Relaxed structures from a DFT study of interstitial Ni at the perfect basal screw dislocation in GaN (P63mc)

They can include metastable forms and reference structures, such as a clean host or a free molecule. Learned potentials proposed many of the starting structures, and made any amorphous part.

The defect in the dipole's cell (Ga288N288Ni), relaxed in r2SCAN:
577
Lattice="16.6421 -15.5336 1.5917 16.5744 15.5336 -1.592 0 0 12.7345" pbc="T T T"
N 23.262 7.492 -0.737
Ga 10.37 8.067 -0.614
N 12.21 7.442 -0.466
Ga 21.424 8.116 -0.546
N 21.433 10.064 -0.509
Ga 12.213 10.667 -0.47
N 21.415 4.933 -0.447
Ga 12.221 5.493 -0.414
N 17.735 7.466 -0.42
Ga 15.895 8.095 -0.401
N 15.899 10.044 -0.396
Ga 17.736 10.688 -0.4
N 15.9 4.866 -0.323
Ga 17.732 5.517 -0.343
N 17.733 12.637 -0.321
Ga 15.895 13.269 -0.288
N 12.204 2.261 -0.186
N 17.717 2.276 -0.161
Ga 15.888 2.916 -0.156
N 15.933 -0.316 0.138
N 21.367 -0.322 0.139
Ga 17.762 0.331 0.117
Ga 23.078 0.534 0.073
Ga 12.242 0.317 0.179
N 3.859 2.276 0.213
Ga 29.737 2.917 0.19
N 17.769 -2.901 0.335
Ga 15.93 -2.266 0.301
N 26.034 2.289 0.276
N 12.249 -2.912 0.385
Ga 21.465 -2.264 0.433
N 10.432 -0.322 0.374
Ga 10.415 -2.265 0.526
N 10.407 -5.48 0.635
Ga 7.609 2.899 0.566
N 7.612 4.848 0.621
Ga 26.078 5.538 0.577
Ga 23.307 -4.858 0.687
N 23.3 -2.894 0.697
Ga 24.246 3.046 0.757
N 24.247 4.964 0.848
Ga 6.702 -4.841 0.922
Ga 24.2 8.087 0.855
N 27.02 -5.519 0.959
N 6.691 -2.886 0.956
Ga 9.444 5.48 0.974
N 9.433 7.433 0.967
Ga 27.022 -2.268 1.108
N 20.493 7.495 1.062
Ga 13.136 8.08 1.132
N 13.14 10.029 1.125
Ga 20.503 10.685 1.105
N 28.858 -2.919 1.226
Ga 4.854 -2.268 1.171
N 9.392 2.246 1.245
N 13.148 4.854 1.199
N 18.656 4.879 1.249
Ga 20.483 5.555 1.152
N 14.976 7.452 1.191
Ga 18.655 8.111 1.165
N 18.659 10.058 1.183
Ga 14.976 10.676 1.199
N 27.041 -0.317 1.261
Ga 6.645 0.35 1.318
N 20.469 2.281 1.32
Ga 14.981 5.502 1.259
N 14.976 12.625 1.289
Ga 18.658 13.271 1.279
N 4.838 -0.317 1.392
Ga 28.856 0.323 1.429
Ga 13.136 2.908 1.395
Ga 18.644 2.925 1.403
N 32.536 -0.316 1.468
Ga 1.148 0.33 1.487
N 14.968 2.27 1.452
N 14.998 -13.26 1.726
N 18.718 -0.309 1.738
Ga 15.003 0.323 1.709
Ga 20.562 0.349 1.749
Ga 18.678 -12.613 1.756
N 13.179 -0.321 1.785
N 28.802 2.268 1.772
Ga 4.794 2.923 1.844
N 18.696 -10.663 1.915
Ga 15.012 -10.03 1.917
N 15.011 -2.908 1.908
Ga 18.696 -2.261 1.916
Ga 26.96 2.903 1.919
N 13.176 -10.669 1.972
Ga 20.532 -10.026 2.005
N 15.008 -8.079 1.99
Ga 18.691 -7.445 2.014
N 18.694 -5.495 2.006
Ga 15.009 -4.857 1.993
N 20.528 -2.921 2.019
Ga 13.173 -2.269 1.951
Ga 9.446 0.317 1.957
N 6.589 2.241 2.03
N 20.531 -8.078 2.106
Ga 13.168 -7.444 2.052
N 13.172 -5.495 2.067
Ga 20.534 -4.874 2.081
Ni 23.864 1.114 2.096
N 26.982 4.854 2.144
N 9.479 -8.052 2.207
Ga 9.472 -4.852 2.244
N 9.464 -2.901 2.157
Ga 6.662 5.481 2.204
Ga 24.237 -7.461 2.321
N 24.247 -5.501 2.307
Ga 24.297 -2.399 2.319
N 7.634 -5.486 2.49
Ga 7.641 -2.254 2.539
N 24.509 -0.535 2.484
N 23.212 2.746 2.492
Ga 23.274 5.438 2.516
N 23.269 7.431 2.46
Ga 26.109 -4.91 2.555
N 10.389 4.845 2.605
Ga 10.374 8.053 2.578
Ga 21.439 8.091 2.646
N 26.128 -2.981 2.665
N 21.385 4.945 2.746
N 12.215 7.436 2.719
N 21.437 10.049 2.677
Ga 12.222 10.653 2.718
N 3.921 -2.896 2.762
Ga 29.78 -2.275 2.845
N 7.689 -0.311 2.756
Ga 10.378 2.901 2.834
Ga 12.223 5.489 2.77
Ga 17.739 5.512 2.842
N 17.737 7.463 2.764
Ga 15.897 8.092 2.783
N 15.899 10.042 2.788
Ga 17.736 10.687 2.786
Ga 21.372 2.993 2.857
N 15.904 4.865 2.863
N 17.734 12.636 2.864
Ga 15.896 13.267 2.897
N 29.783 -0.324 3.013
Ga 3.901 0.339 3.033
Ga 26.184 0.27 2.954
N 12.204 2.26 2.996
N 17.726 2.277 3.023
Ga 15.894 2.916 3.027
N 2.077 -0.313 3.052
Ga 31.61 0.323 3.077
N 17.755 -13.258 3.325
Ga 15.922 -12.618 3.332
N 15.937 -0.318 3.316
Ga 17.767 0.331 3.292
N 21.449 -0.401 3.449
Ga 12.241 0.316 3.36
N 3.859 2.274 3.396
Ga 29.737 2.911 3.373
N 15.934 -10.669 3.496
Ga 17.77 -10.029 3.512
N 17.773 -2.904 3.516
Ga 15.933 -2.267 3.483
N 26.026 2.232 3.54
N 21.462 -10.66 3.599
Ga 12.245 -10.035 3.589
N 12.241 -8.083 3.649
N 17.768 -8.08 3.598
Ga 15.929 -7.443 3.583
N 15.934 -5.493 3.586
Ga 17.772 -4.856 3.589
N 12.248 -2.914 3.568
Ga 21.427 -2.358 3.636
N 10.431 -0.323 3.557
Ga 21.461 -7.457 3.715
N 21.463 -5.503 3.701
Ga 12.246 -4.86 3.664
Ga 10.413 -2.268 3.708
Ga 7.609 2.898 3.75
Ga 10.403 -7.435 3.793
N 10.407 -5.486 3.824
N 7.612 4.847 3.805
Ga 26.053 5.5 3.783
N 23.301 -8.098 3.892
Ga 23.308 -4.895 3.893
N 23.297 -2.936 3.916
Ga 23.296 -0.164 3.911
Ga 24.198 8.081 4.027
Ga 6.701 -4.845 4.105
N 6.69 -2.889 4.14
Ga 24.207 2.907 4.11
N 24.231 4.877 4.132
N 27.029 -5.537 4.162
Ga 9.445 5.474 4.16
N 9.435 7.425 4.157
Ga 27.039 -2.31 4.305
Ga 20.489 5.54 4.347
N 20.495 7.485 4.259
Ga 13.137 8.077 4.319
Ga 18.657 8.105 4.349
N 13.143 10.025 4.316
Ga 20.504 10.683 4.285
N 28.874 -2.935 4.416
Ga 4.854 -2.269 4.354
N 9.392 2.245 4.428
N 13.148 4.854 4.385
N 18.658 4.877 4.442
Ga 14.981 5.501 4.442
N 14.977 7.45 4.376
N 18.661 10.054 4.367
Ga 14.979 10.672 4.385
N 27.096 -0.364 4.526
Ga 6.644 0.349 4.501
N 20.473 2.268 4.507
N 14.982 12.621 4.476
Ga 18.659 13.269 4.464
N 4.838 -0.318 4.575
Ga 28.888 0.313 4.645
N 14.969 2.269 4.632
Ga 13.136 2.907 4.578
Ga 18.649 2.926 4.591
N 32.537 -0.317 4.652
Ga 1.149 0.328 4.67
N 14.999 -13.263 4.909
Ga 18.678 -12.614 4.938
N 18.684 -0.319 4.92
Ga 15.002 0.321 4.887
Ga 20.502 0.339 4.942
N 13.178 -0.323 4.966
N 28.823 2.26 4.964
Ga 4.794 2.922 5.028
N 18.695 -10.664 5.098
Ga 15.011 -10.032 5.1
N 15.01 -2.909 5.089
Ga 13.172 -2.271 5.133
Ga 18.686 -2.27 5.107
Ga 9.445 0.317 5.139
Ga 26.991 2.905 5.119
N 13.175 -10.674 5.157
Ga 20.531 -10.029 5.19
N 15.007 -8.081 5.174
Ga 13.167 -7.447 5.234
Ga 18.689 -7.448 5.199
N 18.69 -5.499 5.192
Ga 15.009 -4.859 5.175
N 20.516 -2.933 5.241
N 6.589 2.24 5.214
N 20.53 -8.081 5.292
N 13.172 -5.498 5.25
Ga 20.53 -4.882 5.285
N 9.463 -2.902 5.341
N 26.999 4.851 5.337
N 9.47 -8.081 5.394
Ga 9.47 -4.853 5.427
Ga 6.662 5.478 5.39
Ga 24.239 -7.474 5.511
N 24.249 -5.519 5.503
N 24.337 -0.455 5.495
Ga 24.285 -2.389 5.563
N 23.264 7.459 5.649
N 7.634 -5.492 5.672
Ga 26.101 -4.911 5.744
Ga 7.641 -2.254 5.721
Ga 23.271 5.507 5.711
N 23.202 2.191 5.842
N 10.389 4.843 5.79
Ga 10.371 8.061 5.766
Ga 21.43 8.106 5.831
N 26.11 -2.97 5.858
N 3.921 -2.898 5.945
N 7.689 -0.311 5.939
N 21.431 4.875 5.923
N 12.212 7.439 5.904
N 17.735 7.462 5.948
N 21.436 10.056 5.862
Ga 12.216 10.656 5.904
Ga 29.788 -2.28 6.035
Ga 10.377 2.9 6.019
N 15.9 4.865 6.048
Ga 12.221 5.49 5.954
Ga 17.734 5.512 6.026
Ga 15.896 8.092 5.968
N 15.9 10.041 5.975
Ga 17.738 10.684 5.97
N 17.736 12.634 6.049
Ga 26.092 0.292 6.094
Ga 21.415 2.919 6.058
Ga 15.898 13.266 6.083
N 2.078 -0.314 6.237
N 29.807 -0.332 6.217
Ga 3.902 0.339 6.217
N 12.204 2.26 6.179
N 17.72 2.275 6.205
Ga 15.889 2.916 6.209
Ga 31.623 0.322 6.269
N 17.757 -13.259 6.508
Ga 15.925 -12.619 6.514
N 15.923 -0.319 6.5
Ga 12.24 0.316 6.542
Ga 17.747 0.331 6.475
N 21.456 -0.333 6.592
N 3.86 2.274 6.58
Ga 29.751 2.914 6.56
N 15.935 -10.67 6.678
Ga 17.771 -10.029 6.696
N 12.247 -2.916 6.75
N 17.762 -2.907 6.702
Ga 15.926 -2.269 6.668
N 10.43 -0.323 6.739
N 26.015 2.233 6.704
N 21.462 -10.661 6.783
Ga 12.253 -10.033 6.773
N 12.24 -8.082 6.833
N 17.768 -8.08 6.784
Ga 15.929 -7.444 6.766
N 15.931 -5.495 6.77
Ga 12.244 -4.863 6.846
Ga 17.768 -4.858 6.774
Ga 21.463 -2.289 6.822
Ga 23.257 0.341 6.815
Ga 21.461 -7.461 6.902
N 21.463 -5.512 6.89
Ga 10.413 -2.266 6.89
Ga 7.61 2.898 6.935
Ga 10.399 -7.443 6.973
N 10.405 -5.492 7.005
N 7.613 4.846 6.99
Ga 26.053 5.5 6.959
N 23.301 -8.103 7.081
Ga 23.303 -4.896 7.081
N 23.284 -2.95 7.101
Ga 24.203 8.101 7.214
Ga 6.702 -4.843 7.285
N 6.691 -2.888 7.322
Ga 24.224 2.914 7.284
N 24.219 4.857 7.285
Ga 9.444 5.478 7.345
N 9.433 7.428 7.342
N 27.022 -5.525 7.352
N 20.498 7.465 7.433
Ga 4.855 -2.269 7.537
Ga 27.035 -2.288 7.489
Ga 20.497 5.515 7.516
Ga 13.134 8.082 7.503
Ga 18.659 8.099 7.531
N 13.139 10.03 7.5
Ga 20.503 10.688 7.47
N 28.865 -2.93 7.601
N 9.393 2.245 7.612
N 13.144 4.856 7.569
N 18.659 4.877 7.621
Ga 14.977 5.503 7.625
N 14.974 7.452 7.559
N 18.664 10.05 7.551
Ga 14.975 10.675 7.569
Ga 18.659 13.271 7.647
N 27.055 -0.343 7.663
Ga 6.645 0.349 7.684
N 20.459 2.273 7.697
N 14.976 12.624 7.659
N 4.839 -0.318 7.759
N 32.544 -0.319 7.843
Ga 28.863 0.315 7.815
N 14.963 2.27 7.815
Ga 13.132 2.91 7.761
Ga 18.639 2.927 7.771
Ga 1.153 0.329 7.857
N 15.009 -13.263 8.095
Ga 18.679 -12.614 8.122
N 13.17 -0.323 8.149
N 18.673 -0.318 8.094
Ga 14.991 0.322 8.07
Ga 20.49 0.343 8.107
N 28.82 2.263 8.14
Ga 4.794 2.923 8.212
N 13.183 -10.673 8.341
N 18.696 -10.664 8.282
Ga 15.016 -10.03 8.284
N 15.006 -2.91 8.273
Ga 13.169 -2.271 8.316
Ga 18.686 -2.269 8.285
Ga 9.447 0.318 8.323
Ga 26.992 2.911 8.287
Ga 20.532 -10.028 8.375
N 15.008 -8.08 8.358
Ga 13.168 -7.445 8.417
Ga 18.692 -7.443 8.382
N 13.171 -5.496 8.433
N 18.695 -5.493 8.375
Ga 15.007 -4.859 8.359
N 20.522 -2.907 8.408
N 6.589 2.24 8.398
N 20.53 -8.081 8.479
Ga 20.534 -4.861 8.462
N 9.465 -2.898 8.524
N 24.308 -0.336 8.476
N 26.997 4.858 8.51
N 9.465 -8.081 8.578
Ga 9.474 -4.848 8.609
Ga 6.662 5.481 8.573
Ga 24.239 -7.466 8.697
N 24.247 -5.514 8.686
Ga 24.252 -2.277 8.681
N 23.266 7.466 8.822
N 7.636 -5.48 8.856
Ga 26.084 -4.874 8.924
Ga 7.642 -2.252 8.904
Ga 23.266 5.516 8.877
Ga 10.366 8.076 8.946
N 26.075 -2.924 9.031
N 23.187 2.232 8.984
N 10.388 4.844 8.974
Ga 21.428 8.106 9.007
N 21.435 10.057 9.043
N 3.922 -2.895 9.129
N 7.69 -0.31 9.122
N 21.426 4.887 9.107
Ga 12.218 5.495 9.138
N 12.206 7.445 9.087
N 17.734 7.464 9.129
Ga 15.895 8.094 9.15
Ga 12.209 10.667 9.085
Ga 29.781 -2.274 9.218
Ga 26.06 0.32 9.246
Ga 10.378 2.901 9.203
Ga 21.396 2.936 9.242
N 15.898 4.867 9.229
Ga 17.732 5.515 9.205
N 15.9 10.043 9.156
Ga 17.737 10.685 9.151
N 17.735 12.635 9.23
Ga 15.897 13.268 9.265
N 2.081 -0.313 9.422
N 29.787 -0.325 9.391
Ga 3.904 0.341 9.401
Ga 31.612 0.323 9.449
N 12.204 2.26 9.364
N 17.709 2.277 9.384
Ga 15.881 2.918 9.391
Ga 17.731 0.332 9.649
N 17.761 -13.259 9.693
Ga 15.931 -12.617 9.7
N 15.912 -0.32 9.679
Ga 12.242 0.317 9.729
Ga 29.753 2.916 9.738
Ga 15.925 -2.269 9.85
N 21.435 -0.312 9.751
Ga 23.236 0.373 9.848
N 3.86 2.275 9.764
N 15.94 -10.668 9.863
Ga 17.774 -10.026 9.879
Ga 15.93 -7.442 9.95
N 12.248 -2.913 9.936
N 17.762 -2.907 9.882
N 10.431 -0.321 9.924
N 26.006 2.262 9.863
N 21.462 -10.661 9.967
Ga 12.255 -10.029 9.953
N 12.241 -8.078 10.015
N 17.77 -8.076 9.966
N 15.931 -5.493 9.953
Ga 12.246 -4.859 10.03
Ga 17.769 -4.856 9.956
Ga 21.459 -2.269 9.996
Ga 21.465 -7.448 10.083
N 21.47 -5.495 10.067
Ga 10.415 -2.264 10.075
Ga 7.61 2.899 10.118
Ga 26.059 5.521 10.134
Ga 10.402 -7.436 10.153
N 10.406 -5.487 10.186
Ga 23.308 -4.853 10.249
N 7.612 4.848 10.173
N 23.3 -8.1 10.263
N 23.292 -2.896 10.252
Ga 24.214 2.962 10.413
N 24.225 4.899 10.44
Ga 24.204 8.111 10.393
N 27.013 -5.506 10.527
Ga 6.7 -4.836 10.469
N 6.69 -2.883 10.506
Ga 9.443 5.481 10.525
N 9.429 7.432 10.519
N 20.494 7.481 10.611
Ga 4.854 -2.265 10.721
Ga 27.017 -2.264 10.664
Ga 20.486 5.536 10.693
N 14.974 7.454 10.742
Ga 13.134 8.085 10.684
Ga 18.655 8.105 10.714
N 13.139 10.034 10.678
N 18.662 10.054 10.733
Ga 14.975 10.677 10.75
Ga 20.502 10.691 10.652
N 28.849 -2.918 10.781
N 27.025 -0.318 10.831
N 9.393 2.246 10.796
N 13.145 4.856 10.751
N 18.653 4.883 10.801
Ga 14.978 5.504 10.809
N 14.974 12.627 10.84
Ga 18.658 13.273 10.83
N 4.84 -0.315 10.943
Ga 6.646 0.351 10.869
N 20.438 2.288 10.876
Ga 13.134 2.91 10.946
N 32.539 -0.316 11.021
Ga 1.15 0.331 11.038
Ga 28.843 0.321 10.991
N 14.966 2.27 11.002
Ga 18.622 2.934 10.951
N 15.009 -13.262 11.275
Ga 18.68 -12.612 11.307
N 13.177 -0.321 11.336
N 18.645 -0.321 11.263
Ga 15.001 0.323 11.261
Ga 20.443 0.354 11.258
N 28.823 2.269 11.313
Ga 4.794 2.925 11.396
Ga 27.003 2.929 11.443
N 13.184 -10.669 11.52
N 18.697 -10.662 11.466
Ga 15.017 -10.028 11.466
N 15.009 -8.078 11.541
Ga 15.009 -4.856 11.543
N 15.009 -2.907 11.459
Ga 13.171 -2.269 11.502
Ga 18.686 -2.269 11.465
Ga 9.447 0.318 11.509
Ga 20.533 -10.024 11.557
Ga 13.17 -7.441 11.6
Ga 18.693 -7.441 11.566
N 13.172 -5.493 11.617
N 18.695 -5.49 11.558
Ga 20.535 -4.858 11.638
N 20.525 -2.908 11.582
N 24.278 -0.292 11.607
N 6.589 2.242 11.582
N 20.532 -8.076 11.658
N 9.466 -2.895 11.707
N 27.004 4.875 11.68
N 9.468 -8.064 11.758
Ga 9.475 -4.843 11.791
Ga 6.663 5.483 11.754
Ga 24.237 -7.456 11.874
N 24.244 -5.5 11.857
Ga 24.24 -2.233 11.854
N 7.637 -5.472 12.036
N 23.17 2.382 12.039
Ga 23.263 5.55 12.04
Ga 26.079 -4.857 12.104
Ga 7.641 -2.252 12.089
N 26.063 -2.903 12.212
N 10.388 4.846 12.155
N 3.92 -2.893 12.311
N 7.69 -0.309 12.307
Ga 29.779 -2.27 12.395
Ga 26.026 0.349 12.43
Ga 10.378 2.902 12.386
Ga 21.373 2.996 12.402
N 2.078 -0.312 12.604
N 29.787 -0.321 12.561
Ga 3.902 0.341 12.585
Ga 31.61 0.325 12.628
N 17.757 -13.257 12.877
Ga 15.925 -12.617 12.884
N 15.936 -10.667 13.047
N 21.463 -10.659 13.15
Ga 12.26 -10.022 13.132
Ga 17.772 -10.027 13.063
N 17.769 -8.077 13.149
Ga 15.93 -7.441 13.134
N 15.933 -5.491 13.137
Ga 17.771 -4.853 13.14
N 12.245 -8.072 13.197
N 21.471 -5.498 13.245
Ga 12.247 -4.858 13.215
Ga 21.465 -7.451 13.264
Ga 10.406 -7.427 13.336
N 23.302 -8.097 13.443
